Crystal & Space group & Theory & Result & experiment \\
\hline
GaAu$_2$Pd$_6$ & P4$_2$/mnm & DFT-r2SCAN & volume-normalized absorption cross section of a small nanosphere in water (400–700 nm) 20 μm²/μm³; volume-normalized absorption cross section of a small nanosphere in water (700–1350 nm) 4.9 μm²/μm³ & - \\
Co$_2$V$_4$Si$_5$ & Ibam & DFT-r2SCAN & EFG V$_{zz}$ (Co) -4.21 ×10²¹ V/m²; (V$_{xx}$ − V$_{yy}$)/V$_{zz}$ at the Co site 0.09; Co NQCC (absolute value) 42.7 MHz; highest Co NQR frequency 9.15 MHz & - \\
Mn2Ge & P63/mmc & DFT-r2SCAN & mean atoms-in-molecules (AIM) basin volume for Mn 12.4 Å3; mean atoms-in-molecules (AIM) basin volume for Ge 18.5 Å3 & - \\
La7Rh5 & C2/m & DFT-r2SCAN & elastic stiffness C44 6.9 GPa; elastic stiffness C55 18.0 GPa; elastic stiffness C66 23.8 GPa; elastic stiffness C15 -1.1 GPa; elastic stiffness C25 -0.4 GPa; elastic stiffness C35 2.9 GPa & - \\
Ba3ScMo2O9 & Cm & r²SCAN+U shifted to the HSE06 gap & computed absorption onset relative to the band gap 0.32 eV; direct absorption edge (α = 10 μm⁻¹) 1.78 eV; direct optical absorption coefficient α at λ = 589 nm 29 per μm; η$_{max}$ of an ideal 0.5 μm thick solar cell (direct transitions only) 21.8 % & - \\
C10H14Cl2N8O3 & P-1 & r²SCAN+rVV10 & energy separation between the two highest valence bands 0.00 eV & - \\
ZrMgY & Pmmn & DFT-r2SCAN & Im ε$_{inter}$ at ħω = 3 eV 12; Im ε$_{inter}$ at ħω = 5 eV 4.7 & - \\
Ni$_3$Ag$_2$Cl$_8$ & C2/m & r²SCAN+U shifted to the HSE06 gap & direct absorption edge (α = 1 μm⁻¹) 3.83 eV; computed absorption onset relative to the band gap 0.27 eV; direct absorption edge (α = 10 μm⁻¹) 4.11 eV; direct optical absorption coefficient α at λ = 589 nm 0.00 per μm; η$_{max}$ of an ideal 0.5 μm thick solar cell (direct transitions only) 0.3 % & - \\
GaY$_4$AsSe$_2$ & P2/m & DFT-r2SCAN & volume-normalized absorption cross section of a small nanosphere in water (400–700 nm) 17 μm²/μm³; volume-normalized absorption cross section of a small nanosphere in water (700–1350 nm) 9.7 μm²/μm³ & - \\
MgRh4Zn2Sn & P4/mmm & DFT-r2SCAN & DOS at E$_F$ with SOC 0.30 per eV per atom & - \\
ScAmB$_2$O$_6$ & R$\bar{3}$ & DFT-r2SCAN & m$_e$* in the ab plane 8.7 m₀; conduction-band effective mass along c 12 m₀ & - \\
Sn$_4$AgPd$_{15}$ & P4/mmm & DFT-r2SCAN & mean atoms-in-molecules (AIM) basin volume for Pd 16.1 Å3; mean atoms-in-molecules (AIM) basin volume for Ag 15.3 Å3; mean atoms-in-molecules (AIM) basin volume for Sn 15.4 Å3 & - \\
AlFeF$_6$ & R$\bar{3}$ & GW (G₀W₀@r²SCAN) & computed direct band gap 6.95 eV; computed SOC-corrected band gap 6.95 eV; quasi-particle pole strength at the valence band top 0.77; Z factor at the conduction band edge 0.70 & - \\
VTaO$_4$ & P2/c & r²SCAN+U shifted to the HSE06 gap & refractive index along the b axis at 589 nm 2.23; refractive index at 25° from [001] at a wavelength of 589 nm 2.24; index of refraction at 26° to the a-axis for a wavelength of 589 nm 2.31 & - \\
Ba$_2$P$_7$I & P2$_1$/m & r²SCAN+rVV10 & first-order pressure coefficient of the electronic gap -119 meV/GPa; computed slope of E$_g$ versus the natural logarithm of volume 3.88 eV; computed direct-gap volume deformation potential a$_V$ 3.11 eV; bulk modulus (K) 32.7 GPa & - \\
Si & Cm & DFT-r2SCAN & elastic stiffness C11 165 GPa; elastic stiffness C12 51.8 GPa; elastic stiffness C13 53.1 GPa; elastic stiffness C22 175 GPa; elastic stiffness C23 36.6 GPa; elastic stiffness C33 161 GPa & - \\
Bi$_2$Sr$_4$O & I4/mmm & r²SCAN+rVV10 shifted to the HSE06 gap & real part of the refractive index at 589 nm with the electric field perpendicular to c 3.60; real part of the refractive index for E ∥ c at 589 nm 3.42 & - \\
La6FeGe2S14 & P3 & DFT-r2SCAN & rigidity modulus 26.5 GPa; elastic modulus (E) 69.8 GPa; transverse contraction ratio 0.32; mass per unit volume 4.53 g cm⁻³; bulk modulus (K) 63.6 GPa; elastic anisotropy (universal index) 0.44 & La6FeGe2S14 (hexagonal, P63): density = 4.59 g/cm³ (calculated from X-ray cell) \\
AgCuSc2O4 & P-6m2 & DFT-r2SCAN & B/G 3.32; longitudinal sound velocity 6.26 km s⁻¹; speed of sound (transverse waves) 2.90 km s⁻¹; Debye-averaged speed of sound 3.27 km s⁻¹; θ$_{Debye}$ 411 K; minimum lattice thermal conductivity κ$_{min}$ 1.2 W/m-K & - \\
CaMg2RuH8 & P-3m1 & r²SCAN shifted to the HSE06 gap & real part of the refractive index at 589 nm with the electric field perpendicular to c 2.13; real part of the refractive index for E ∥ c at 589 nm 2.11 & - \\
Sn$_2$Cs$_3$Br$_7$ & I4/mmm & r²SCAN+rVV10 & energy separation between the two highest valence bands 0.42 eV & - \\
Li$_2$CrO$_4$·2H$_2$O & P2$_1$2$_1$2$_1$ & DFT-HSE06 & computed direct band gap 4.53 eV; computed SOC-corrected band gap 4.52 eV & - \\
Mn2(SO4)3 & P21/c & r²SCAN+U & elastic stiffness C46 -5.0 GPa & - \\
Rb$_3$BS$_3$ & P2$_1$/c & r²SCAN+rVV10 & Rb 4p orbital occupancy per atom 6.0; occupied Rb 4p band center relative to the valence band maximum -10.70 eV; B 2p orbital occupancy per atom 2.3; S 3p orbital occupancy per atom 4.9; occupied S 3p band center relative to the valence band maximum -1.75 eV & - \\